DFT results

- PtBr2F in Immm: optB86b-vdW mean atomic volume 22 Å³ per atom
- tetragonal CsCuI₂ (cesium copper iodide) in I4̄m2, no spin: r2SCAN+rVV10 E_f -1.0 eV/atom
- cubic Li-Sr-Hg compound LiSrHg₂ in Fm3̄m: r2SCAN, for the best-conducting or the mean polarisation (remark: above a zero of ε1 at 3.20 eV that is too damped to count) lowest plasmon excitation energy (polarization-averaged or polarized along the best-conducting direction) 6.64 eV
- rhombohedral Ce-Co-Rh compound Ce₂CoRh₃ in R3̄m: PBE mean atomic volume 17 Å³ per atom
- tetragonal indium monobismuthide (InBi) in P4/nmm: r2SCAN, for the best-conducting or the mean polarisation (remark: above a zero of ε1 at 0.53 eV that is too damped to count) lowest plasmon excitation energy (polarization-averaged or polarized along the best-conducting direction) 11.52 eV
- orthorhombic Pb₆MoO₆(BO₃)₂ in Cmcm: r2SCAN+rVV10 E_f -1.8 eV/atom
- NaCl-type calcium monotelluride: r2SCAN electron band mass 0.37 m_e
- tetragonal RaBaN₂H₂ in P4mm: r2SCAN ρ 5.94 g/cm^3, decomposition energy (negative if stable) 4 meV/atom, cohesive energy of the solid 3.62 eV/atom